Calculated properties

| Compound | Symmetry | System | measured | Theory | Remark | Result |
|---|---|---|---|---|---|---|
| AlB3P2Bi2 | Cmm2 | - | - | r2SCAN | - | calculated density 6.200 g cm⁻³; average nearest-neighbor distance 2.124 angstrom; length of lattice vector a 6.661 angstrom; unit cell dimension b 7.507 angstrom; cell length c 5.777 angstrom; average Bi-site bond length (4 nearest neighbors) 2.564 angstrom |
| MoMnAl | No. 107 | - | - | LAK | - | mean atomic volume 14 A^3/atom |
| LaNi4Ag | No. 216 | - | - | PBEsol | - | modulus of rigidity (Hill average) 52.74 GPa; aggregate Young's modulus Y (VRH) 140.7 GPa; elastic tensor component C11 199.4 GPa; elastic tensor component C12 112.2 GPa; elastic tensor component C44 59.87 GPa; ν_VRH 0.334 |
| IrCo2GeSi2 | P4mm | - | - | LDA | - | calculated VBM–CBM gap 0.0 eV |
| BaMn2SbAs | No. 107 | - | - | M06-SX | not the ground state | net magnetic moment μ 1.8 μ_B/atom |
| Al5Sb3As2 | Cm | - | - | LDA | - | mean atomic volume 26 A^3/atom |
| CuPt-ordered Ga0.5Al0.5As | No. 160 | - | Ga0.5Al0.5As (alloy, F-43m): thermal conductivity 11 W/(m K) (alloy) | r2SCAN | - | lowest q = 0 optical phonon frequency ν_opt (minus sign if imaginary) 70.80 1/cm; isotropic average of the lattice thermal conductivity tensor at 300 K 42.95 W/(m·K); κ_lat ⊥ c at 300 K 45.19 W/(m·K); κL,c(300 K) 38.47 W/(m·K); mean κ_lat of the monoisotopic crystal at T = 300 K 43.77 W/(m·K) |
| TlPN2 | Fd-3m | - | - | GAM | - | modulus of rigidity (Hill average) 111.7 GPa; aggregate Young's modulus Y (VRH) 277.3 GPa; elastic tensor component C11 272.0 GPa; elastic tensor component C12 131.5 GPa; elastic tensor component C44 152.5 GPa |
| Pb2SnSiAs4 | No. 82 | - | - | PET-OMAD-S (machine-learned potential) | - | lowest q = 0 optical phonon frequency ν_opt (minus sign if imaginary) -34.46 1/cm |
| Ta6Nb | No. 148 | - | - | r²SCAN+SOC | - | electronic DOS in a window of about ±0.2 eV centered on the Fermi energy 1.369 states/eV per atom |
| Ti5Pt3 | No. 123 | - | - | r2SCAN | - | calculated VBM–CBM gap 0.0 eV |
| hexagonal Sb2Te | P-3m1 | +1.6% uniaxial strain along [1-100] | - | LDA | - | electronic DOS in a window of about ±0.2 eV centered on the Fermi energy 0.091 states/eV per atom; E_strain 1.257 meV atom⁻¹; σ (uniaxial, tension positive) 0.822 GPa |
| LiCu2VSeS3 | No. 8 | - | - | HSE06 | - | calculated VBM–CBM gap 1.9 eV |
| LaYSc2Au4Ga4 | No. 12 | - | - | PET-OMAD-S (machine-learned potential) | without LO-TO splitting | highest optical phonon frequency at Γ 233 1/cm |
| BaSrMg | Imma | on the lattice of BaCaMg | - | HSE12s | - | electronic DOS in a window of about ±0.2 eV centered on the Fermi energy 1.208 states/eV per atom |
| Ta2MoSi | No. 40 | - | - | PBEsol | without LO-TO splitting | highest optical phonon frequency at Γ 300 1/cm |
| La4O | No. 221 | (110) biaxial strain, ε = -2.4% | - | HISS | - | mean atomic volume 28 A^3/atom |
| CsBaCl3 | P4/mbm | on the lattice of CsSrCl3 | - | PBEsol | - | calculated VBM–CBM gap 5.1 eV |
| CdInAsS | R3m | - | - | PBEsol | - | elastic tensor component C44 18.82 GPa; ν_VRH 0.328; longitudinal acoustic velocity (polycrystalline average) 4.086 km/s; isotropic aggregate VS 2.065 km/s; Debye temperature from elastic constants 230.9 K |
| LaSc2NSe2 | No. 164 | - | - | HSE06 | - | electronic DOS in a window of about ±0.2 eV centered on the Fermi energy 0.308 states/eV per atom; modulus of rigidity (Hill average) 56.28 GPa; aggregate Young's modulus Y (VRH) 143.0 GPa; elastic tensor component C11 157.1 GPa; elastic tensor component C12 75.72 GPa; elastic tensor component C13 70.11 GPa |
| ZrSi2C3 | No. 44 | - | - | PBEsol | without LO-TO splitting | highest optical phonon frequency at Γ 789 1/cm |
| Nb3ZrTi2N6 | No. 123 | - | - | PET-OMat-S (machine-learned potential) | - | lowest q = 0 optical phonon frequency ν_opt (minus sign if imaginary) -53.59 1/cm |
| BeCu2Br3Cl | Cm | - | - | PBEsol | - | total (electronic + ionic) dielectric constant 6 |
| Rh7Sn | No. 225 | - | - | PBEsol | - | compression modulus 264 GPa |